r2SCAN+U predicts that Cu2HgO4 [No. 88] has a share of the heat-carrying phonons' scattering that is by four-phonon collisions at 300 K by the Boltzmann equation in r2SCAN+U of 8.3 %.
DFT-r2SCAN predicts that the (111) facet of Sc3MgRh4 [No. 229] has a surface energy of 2.06 J/m².
r2SCAN+U predicts that MgMnFeTaO6 [No. 146] has a formation energy of -2.58 eV per atom.
r2SCAN+rVV10 gives the (11-1) surface of AgFeCl5 [C2/c] a surface energy of 0.24 J/m².
ensemble Monte Carlo (on r2SCAN's valleys corrected by HSE06) gives MgHgSi2P4 [I-4] (remark: with couplings borrowed from higher states) a drift velocity of electrons at 100 kV/cm of 1.02 10⁷ cm/s.
r2SCAN+rVV10 with independent particles and HSE06's gap, where absorption reaches 1 per μm predicts that CaSn4Te5 [No. 166] has a photon energy at which absorption reaches 1 per μm of 0.76 eV.
DD-r2SCANH with spin-orbit coupling gives triclinic CaGe2O5 an excess of the least direct gap over the band gap by DD-r2SCANH of 0.03 eV.
DFT-r2SCAN gives Eu2SbI [R-3m] a formation energy of -1.52 eV per atom.
HSE06+D3 predicts that AgSb4Te7 [No. 164] has a volume of 28.8 Å³ per atom.
HSE06+D3 gives InSiTe3 [P-31m] a computed least direct gap of 1.25 eV, a computed band gap with spin-orbit coupling of 0.64 eV, a density of 6.01 g/cm³ and an energy above competing phases of -61 meV/atom.
r2SCANh gives GaAsO4 [No. 20] a computed band gap of 5.22 eV.
r2SCAN+U gives Zn3CoFe8O16 [No. 160] a bulk modulus of 185 GPa.
DFT-r2SCAN gives Y4PtTe [Pnma] a volume of 26.9 Å³ per atom.
DFT-r2SCAN predicts that CuNpSe2 [P21/c] has a computed Kane energy of the transition across the least direct gap of 0.07 eV.
TASK predicts that KScS2 [No. 166] has a computed excess of the least direct gap over the band gap in TASK of 0.60 eV.
r2SCAN+rVV10 predicts that La3SbN2 [No. 59] has a volume of 24.2 Å³ per atom.